Simulation summary

compound & space group & method & result \\
\hline
C$_{10}$H$_{14}$F$_{6}$N$_{2}$O$_{4}$V$_{2}$ & P$\bar{1}$, no. 2 & r2SCAN+rVV10 & magnetization 0.067 T \\
Ti5MnFe6 & Immm & DFT (r2SCAN) & magnetization 0.60 T; P(E$_{F}$) -37 % \\
TiV$_{2}$S$_{6}$ & C2/m, no. 12 & r2SCAN+rVV10 & magnetization 0.14 T; P(E$_{F}$) 76 % \\
K$_{3}$CePu$_{2}$Se$_{6}$ & C2/m, no. 12 & r2SCAN+rVV10 & magnetization 0.35 T \\
Y$_{3}$MgC & Pm$\bar{3}$m, no. 221 & DFT (r2SCAN) & magnetization 0.10 T; P(E$_{F}$) -55 % \\
ZrV6Sn6 & P6/mmm & DFT (r2SCAN) & magnetization 0.039 T; P(E$_{F}$) 10 % \\
CsCuCrTe$_{2}$Se & P2$_{1}$/m, no. 11 & r2SCAN+rVV10 & magnetization 0.18 T; P(E$_{F}$) 33 % \\
Cs$_{4}$N$_{2}$Br$_{3}$ & C2/c, no. 15 & r2SCAN+rVV10 & magnetization 0.032 T \\
Co$_{3}$S$_{8}$ & R$\bar{3}$, no. 148 & DFT (r2SCAN) & magnetization 0.071 T; P(E$_{F}$) 100 % \\
K$_{2}$AgCeBr$_{6}$ & P2$_{1}$/c, no. 14 & r2SCAN+U & magnetization 0.035 T \\
Mn$_{3}$RhPd$_{12}$ & P4/mmm, no. 123 & DFT (r2SCAN) & magnetization 0.87 T; P(E$_{F}$) -58 % \\
Mn3C & Cmcm & DFT (r2SCAN) & magnetization 0.62 T; P(E$_{F}$) -32 % \\
Mn$_{4}$Co$_{8}$Ga$_{3}$As & R$\bar{3}$m, no. 166 & DFT (r2SCAN) & magnetization 1.19 T; P(E$_{F}$) 47 % \\
Sc6CoAg2 & Amm2 & DFT (r2SCAN) & magnetization 0.12 T; P(E$_{F}$) 8 % \\
Na3PaNp2Se6 & C2/m & r2SCAN+rVV10 & magnetization 0.37 T; P(E$_{F}$) 100 % \\
HfMnPd$_{14}$ & P4/mmm, no. 123 & DFT (r2SCAN) & magnetization 0.27 T; P(E$_{F}$) -21 % \\